DFT results

Crystal; Symmetry; Case; Theory; Result; experiment
brannerite-type CdV2O6; -; -; GLLB-SC; computed smallest direct gap 3.526 eV; -
NaCu2InTiSe4; P-42m; -; DSH; computed smallest direct gap 2.512 eV; -
Cd2AlNS2; #36; at the lattice parameters of Zn2AlNS2; mTASK; computed smallest direct gap 3.617 eV; -
MgCu2SiSe4; #31; (010)-plane biaxial strain: +4.5%; HSE; computed smallest direct gap 1.809 eV; -
AgZnSeH; #166; -; PBEsol+D3(BJ); computed smallest direct gap 1.683 eV; -
tetragonal BaTiO3; -; -; HSE; "computed smallest direct gap 3.830 eV; median energy of the optical transitions 9.207 eV"; smallest direct gap = 3.05 eV (tetragonal, single crystal, 298 K, from k^2 extrapolation, optical absorption edge)
C19Cr2Fe3O19Sb2; #2; -; DFT-LDA; computed smallest direct gap 1.652 eV; -
KAlTe2; #84; (001)-plane biaxial strain: +1.5%; GW (G0W0 from r²SCAN); computed smallest direct gap 4.255 eV; -
HfSSe; Pm; -; HSEsol; computed smallest direct gap 1.189 eV; -
Ni2Se3; Cmcm; -; r²SCAN; computed smallest direct gap 0.477 eV; -
SnZnSSe; #156; -; DD-RSH-CAM; computed smallest direct gap 1.816 eV; -
C12F8N4S2; #12; -; HSE06+D3(BJ); computed smallest direct gap 1.475 eV; -